Formula, Symmetry, Theory, Remark, Result, experiment
pyrite-type GeO2, -, r²SCAN, -, Voigt-Reuss-Hill Poisson ratio ν_VRH 0.247; vL (polycrystal) 8.705 km/s; isotropic aggregate VS 5.044 km/s; elastic-constant Debye temperature TD 813.0 K, "GeO2 (amorphous): Poisson's ratio 0.192, transverse speed of sound 2.21 km/s (290 K); GeO2 (rutile, P42/mnm): longitudinal speed of sound 8.56 km/s (298 K); GeO2 (tetragonal, P42/mnm): Debye temperature 870 K"
LaHfBiO6, No. 149, GGA-PBEsol, without LO-TO splitting, top zone-centre optical mode 631 cm⁻¹, -